Calculated properties

crystal & symmetry & case & functional & calculated Kane parameter E_p for the transition across the lowest direct bandgap [eV] \\
\hline
CuHgTeI & No. 51 & - & r2SCAN & 0.00 \\
indium monoselenide & No. 160 & - & r2SCAN & 3.36 \\
Hg2CdSeS2 & No. 36 & - & r2SCAN+rVV10 & 5.19 \\
In3Ga9O17 & No. 194 & - & r2SCAN+rVV10 & 1.54 \\
Hf3O3N2 & R-3m & - & r2SCAN & 0.02 \\
ordered GaGe0.75Si0.25Se & No. 164 & - & r2SCAN+D4 & 2.99 \\
ordered GeSe0.75S0.25 & No. 2 & - & r2SCAN+D4 & 0.22 \\
calcium indate & No. 227 & gap: HSE06, wavelength: 589, thickness: 500 & r2SCAN & 0.00 \\
LiLaInNbN4 & No. 82 & - & r2SCAN & 0.40 \\
technetium tribromide & No. 59 & - & r2SCAN+rVV10 & 0.01 \\
CuAlAs4 & No. 76 & gap: HSE06, wavelength: 589, thickness: 500 & r2SCAN & 1.26 \\
ordered In0.25Ga0.75As & No. 215 & - & r2SCAN+rVV10 & 14.76 \\